Simulation summary

trigonal CGe2Si5 (P3m1, trigonal)
functional: PET-OMat-S (machine-learned potential)
formation energy per atom: 0.29 eV per atom

orthorhombic Ta2Ni (Fmmm, orthorhombic)
functional: RPA@r²SCAN
formation energy per atom: -0.08 eV per atom

tetragonal SrScAs (P4/nmm, tetragonal)
functional: DFT (r2SCAN)
formation energy per atom: -1.06 eV per atom

orthorhombic Ba2CaO3 (Immm, orthorhombic)
functional: r²SCAN+D4
formation energy per atom: -2.91 eV per atom

rhombohedral Ir4Bi4TeSe3 (R3, rhombohedral)
functional: DFT (r2SCAN)
formation energy per atom: -0.29 eV per atom

rhombohedral Sr2SeTe (R-3m, rhombohedral)
functional: PET-MAD-S 1.6 (machine-learned potential)
formation energy per atom: -2.23 eV per atom

MoAsP (C2/m)
functional: DFT (r2SCAN)
formation energy per atom: -0.35 eV per atom

trigonal Mg2LaAs2 (P-3m1, trigonal)
functional: AM05
formation energy per atom: -0.91 eV per atom

tetragonal Mg2CdZnSe4 (I-42m, tetragonal)
functional: DFT (PBEsol)
formation energy per atom: -0.91 eV per atom

rhombohedral MgPt2Zn2Ga2 (R-3m, rhombohedral)
functional: SCAN
remark: doubtful: it includes the strain energy of another functional's geometry
formation energy per atom: -0.67 eV per atom

orthorhombic LuScInF7 (Amm2, orthorhombic)
functional: DFT (r2SCAN)
formation energy per atom: -3.80 eV per atom

orthorhombic Pd5Al3 (Cmmm, orthorhombic)
functional: DFT (r2SCAN)
formation energy per atom: -0.84 eV per atom

tetragonal AgAlSe2 (P-4m2, tetragonal)
functional: DFT (LDA)
remark: doubtful: it includes the strain energy of another functional's geometry
formation energy per atom: -0.51 eV per atom

tetragonal Sc7AlN8 (P4/mmm, tetragonal)
functional: DFT (r2SCAN)
formation energy per atom: -2.05 eV per atom

cubic Tl3TaS4 (I-43m, cubic)
functional: DFT (PBEsol)
formation energy per atom: -0.64 eV per atom

trigonal Mg2Pd3Sb (P-3m1, trigonal)
functional: hybrid DFT (HSE06)
formation energy per atom: -0.84 eV per atom

hexagonal SrIr5 (P6/mmm, hexagonal)
functional: PET-OMat-S (machine-learned potential)
formation energy per atom: 0.04 eV per atom

triclinic Mg2Be4SeS5 (P1, triclinic)
functional: optB86b-vdW
formation energy per atom: -1.24 eV per atom

tetragonal Mo7Ag (P4/mmm, tetragonal)
functional: hybrid DFT (HSE06)
remark: doubtful: it includes the strain energy of another functional's geometry
formation energy per atom: 0.32 eV per atom

LiTaRuPb (F-43m)
functional: PET-OMat-S (machine-learned potential)
formation energy per atom: -0.03 eV per atom

trigonal K2InScS4 (P-3m1, trigonal)
functional: PET-MAD-S 1.6 (machine-learned potential)
formation energy per atom: -1.62 eV per atom

trigonal Cu3AuSn2 (P-3m1, trigonal)
functional: hybrid DFT (HSE06)
formation energy per atom: 0.06 eV per atom

Cd5Se3Te2 (Immm)
functional: r²SCAN+rVV10
remark: doubtful: it includes the strain energy of another functional's geometry
formation energy per atom: -0.52 eV per atom

trigonal Hf2NbSe2Te4 (P3m1, trigonal)
functional: TM
remark: doubtful: it includes the strain energy of another functional's geometry
formation energy per atom: -0.89 eV per atom

tetragonal Zn2OSe (I-42d, tetragonal)
functional: DFT (r2SCAN)
formation energy per atom: -1.14 eV per atom

MgScGa6 (P4/mmm)
functional: N12
formation energy per atom: -0.36 eV per atom

tetragonal YPd6Al (P4/mmm, tetragonal)
functional: hybrid DFT (HSE06)
remark: doubtful: it includes the strain energy of another functional's geometry
formation energy per atom: -0.91 eV per atom

MgCd5Te6 (Pm)
functional: DFT (PBEsol)
formation energy per atom: -0.45 eV per atom

In2Ga3As2Sb3 (R3m)
functional: SG4
formation energy per atom: -0.08 eV per atom

tetragonal CsRbLi2S2 (P4mm, tetragonal)
functional: SevenNet-l3i5 (machine-learned potential)
formation energy per atom: -1.19 eV per atom

orthorhombic La2GaSi2 (Immm, orthorhombic)
functional: DFT (LDA)
formation energy per atom: -0.64 eV per atom

rhombohedral Zr2Pt2PbSi (R3m, rhombohedral)
functional: WC
remark: doubtful: it includes the strain energy of another functional's geometry
formation energy per atom: -0.86 eV per atom